Calculations on BeCu₂Cl₄ (space group #121) with GFN1-xTB (tight binding) yield a VRH shear modulus G of 10.05 GPa, an E_Hill of 27.44 GPa, a C11 of 40.93 GPa, a C12 of 27.21 GPa, a C13 of 31.77 GPa and a C33 of 46.41 GPa.

Calculations on HgZn₂SSe₂ (space group #44) with Stillinger-Weber (force field) yield a VRH shear modulus G of 26.45 GPa, an E_Hill of 70.09 GPa, a VRH Poisson's ratio of 0.325, a longitudinal wave velocity of the polycrystalline aggregate of 4.081 km s⁻¹, a vt (polycrystal) of 2.077 km s⁻¹ and an elastic-constant Debye temperature TD of 241.8 K.

Calculations on ordered Sr₁.₅Ca₀.₅NH (space group #166) with PBEsol yield a VRH shear modulus G of 36.28 GPa, an E_Hill of 87.57 GPa, an energy of mixing ΔE_mix (reference states: Sr₂NH and Ca₂NH, both in space group Fd-3m) of 13.71 meV per atom, a VRH Poisson's ratio of 0.207, a longitudinal wave velocity of the polycrystalline aggregate of 5.090 km s⁻¹ and a vt (polycrystal) of 3.095 km s⁻¹.

Calculations on TiFe3Al2 (space group P4/mmm) with EAM (force field) yield a VRH shear modulus G of 35.76 GPa, an E_Hill of 94.35 GPa, a C11 of 121.0 GPa, a C12 of 78.07 GPa, a C13 of 78.53 GPa and a C33 of 87.88 GPa.

With PBEsol, we obtain for Cs₄RuO₄ (space group #87) (remark: not the ground state) a VRH shear modulus G of 9.14 GPa, an E_Hill of 24.30 GPa, a C11 of 40.77 GPa, a C12 of 13.70 GPa, a C13 of 15.03 GPa and a C33 of 43.97 GPa.

Calculations on HfZrAu2 (space group P4mm) with PET-OMat-S (machine-learned potential) yield a VRH shear modulus G of 62.86 GPa, an E_Hill of 162.9 GPa, a C11 of 182.6 GPa, a C12 of 118.9 GPa, a C13 of 99.49 GPa and a C33 of 195.2 GPa.

With SevenNet-l3i5 (machine-learned potential), we obtain for MnRu2RhGa2 (space group C2/m) (remark: not the ground state) a VRH shear modulus G of 51.31 GPa, an E_Hill of 142.4 GPa, a Γ-point frequency of the computational cell's topmost phonon branch of 225.8 cm⁻¹, an energy of mixing ΔE_mix (reference states: MnRh₃Ga₂ and MnRu₃Ga₂, both in space group Cmmm) of -7.508 meV per atom, a VRH Poisson's ratio of 0.387 and a longitudinal wave velocity of the polycrystalline aggregate of 5.280 km s⁻¹.

With PET-OMAD-S (machine-learned potential), we obtain for In₃Al₂PN₃As (space group #6) a VRH shear modulus G of 34.66 GPa, an E_Hill of 91.93 GPa, a Γ-point frequency of the computational cell's topmost phonon branch of 754.6 cm⁻¹, a VRH Poisson's ratio of 0.326, a longitudinal wave velocity of the polycrystalline aggregate of 5.160 km s⁻¹ and a vt (polycrystal) of 2.619 km s⁻¹.

Calculations on RbClF (space group #139) with PBEsol yield a VRH shear modulus G of 9.35 GPa, an E_Hill of 24.62 GPa, a C11 of 34.36 GPa, a C12 of 16.48 GPa and a C13 of 10.28 GPa.

With r2SCAN, we obtain for ordered Cs₀.₅Rb₀.₅HBr₂ (space group #97) a VRH shear modulus G of 5.29 GPa, an E_Hill of 13.79 GPa, a C11 of 19.50 GPa, a C12 of 11.34 GPa, a C13 of 7.71 GPa and a C33 of 14.74 GPa.

With PET-OMat-S (machine-learned potential), we obtain for Pd₃NiSiGe₃ (space group #6) a VRH shear modulus G of 45.68 GPa, an E_Hill of 122.6 GPa, a Γ-point frequency of the computational cell's topmost phonon branch of 335.5 cm⁻¹, an energy of mixing ΔE_mix (reference states: Pd₃NiGe₄ and Pd₃NiSi₄, both in space group Pm) of 3.081 meV per atom, a VRH Poisson's ratio of 0.342 and a longitudinal wave velocity of the polycrystalline aggregate of 4.779 km s⁻¹.

Calculations on Ti₂FeIr (space group #123) with PET-OMat-S (machine-learned potential) yield a VRH shear modulus G of 58.49 GPa, an E_Hill of 158.7 GPa, a C11 of 246.5 GPa, a C12 of 139.1 GPa, a C13 of 164.0 GPa and a C33 of 236.3 GPa.